Simulation summary

- Mg4H2O5 (space group P-3m1), two-dimensional structure, 1 layer: LDA electron affinity 1.13 eV
- SnNiCu2 (001) (space group Cmcm), 6.5 Å film: AM05 (remark: doubtful) electronic density of states near the Fermi level (within about 0.2 eV) 0.578 states/eV per atom
- A15 CoV3, Co-site Al, 1 in 8: PBE substitution energy E_sub 0.37 eV
- SnSi5C6 (space group P3m1), Si-site Ga (site 5 of 5), 1 in 20: PBEsol a 3.158 Å, unit-cell parameter c 15.65 Å, average of the 4 shortest interatomic distances from the doping site 2.014 Å, relative change in mean atomic volume 0.529 %
- HfSrC3N6 (space group R3), Sr-site La, 1 in 4: MACE-MPA-0 (machine-learned potential) substitution energy E_sub -0.66 eV
- B2NP (11-20) (space group R3m), 8.7 Å film: HSE06 ionization potential (IP) 5.31 eV
- InNi2Sb (100) (space group Pmn21), 5.8 Å film: LDA (remark: doubtful: it includes the strain energy of another functional's geometry) γ_surf 1.44 J/m²
- ordered Ge0.5Si0.5O2 (space group P-421m): PBE volume per atom 8.9 A^3/atom
- ordered Sn0.2Ge0.8Te (space group R3m): LDA enthalpy of formation -0.10 eV per atom
- In9AlGa2Te3Se9 (space group P31m): PET-OMAD-S+D3(BJ) (machine-learned potential) ΔE_mix vs. P3m1 In3GaTeSe3 and P3m1 In3AlTeSe3 -0.042 meV/atom
- ordered Cd0.4Zn0.6S0.6Se0.4 (11-20) (space group R3m), 8.0 Å film: PBEsol ionization potential (IP) 6.00 eV
- Ca6As3BrCl2 (space group P31m): MS2 enthalpy of formation -1.67 eV per atom
- Rb2Se3 (110) (space group Cmc21), 6.2 Å film: PBEsol mean NN distance 2.767 Å, separation of the film's two opposite outermost atomic planes 5.077 Å, minimum nearest-neighbour distance 2.392 Å
- AlCl3, neutral Al vacancy in a sheet, 32-atom cell: LDA net spin magnetisation per cell 1 Bohr magnetons, maximum local spin moment 0.472 Bohr magnetons
- In5P3Bi2 (100) (space group I-4m2), 4.4 Å film: r2SCAN electron affinity 3.57 eV
- Ti2CN (10-10) (space group P-3m1), 10.4 Å film: PBE γ_surf 2.39 J/m²
- TiSi5C6 (space group P3m1), P substituting for Si (site 1 of 5), 6.67% P: PBEsol a 3.101 Å, unit-cell parameter c 15.44 Å, average of the 4 shortest interatomic distances from the doping site 1.827 Å, relative change in mean atomic volume -0.372 %
- ordered Hf0.5Ti0.5Si2 (space group F222), Hf-site W, 1 in 6: PBE substitution energy E_sub 0.40 eV
- VW (space group Cmmm): PBE a 3.101 Å, b lattice parameter 4.453 Å, unit-cell parameter c 4.298 Å
- GeSi2N4 (space group Imma), neutral vacancy on the N sublattice (next to 1 Ge and 3 Si), 28-atom cell: PBEsol calculated E_gap (HOMO-LUMO) 0.000 eV
- AlIn2N2P (space group Cm): HSE06 calculated band gap Eg 0.55 eV
- ordered Ge0.2Si0.8 (space group Cm), Si-site P (site 1 of 8), 1 in 24: mBJ calculated widest DOS gap near the Fermi level EF 1.066 eV, calculated E_gap (HOMO-LUMO) 0.000 eV [observed: Ge0.2Si0.8 (alloy, amorphous): optical gap = 1.62 eV (film, hydrogenated (a-Si1-xGex:H), glow discharge)]
- HfTiO4 (space group Pmc21), (110) surface, 10.7 Å film: LDA electron affinity 4.64 eV
- Ga2AlIn3P3As3 (010) (space group Cm), 12.2 Å film: r2SCAN+D3(BJ) ionization potential (IP) 5.27 eV